Calculated properties

| formula | case | theory | remark | result |
|---|---|---|---|---|
| MgF2(110) | ligand transfer F* + B(CH3)3 → CH3* + BF(CH3)2, which hands CH3 to a top Mg atom (originally bonded to 5 F), 1.58 nm² cell | RPBE//r2SCAN+rVV10 | not checked against measurements; the product has a lower form | reaction energy (from the separated reactants to the separated products) 2.40 eV; desorption energy of the gaseous product 0.25 eV |
| unpassivated Cu(111) surface | reaction NMe2* → MeN=CH2* + H* (ligand's decomposition on a metal; following HNMe2 → NMe2* + H), periodic surface cell, 0.88 nm² | RPBE//r2SCAN+rVV10 | not checked against measurements | reaction energy 0.03 eV |
| the reaction HCOOH* → CHOH* + O* on Rh(111) precovered with 1.9 (MeCp) per nm² | 1.57 nm² cell | RPBE//rev-vdW-DF2 | not checked against measurements | reaction energy (each species adsorbed separately) 0.33 eV |
| elementary step acacH* → acac* + H* on the (100) surface of iridium | Hacac: acetylacetone (enol), acac: acetylacetonate | RPBE//rev-vdW-DF2 | not checked against measurements | reaction energy (each species adsorbed separately) -0.16 eV |